Computed values

hybrid DFT (HSE06) predicts that Na2TiWO6 (R3) (remark: without LO-TO splitting) has a highest optical phonon frequency at Γ of 863 1/cm.
DFT (r2SCAN) gives Cr4AlGeC2 (P-6m2) an enthalpy of formation of -0.07 eV atom⁻¹.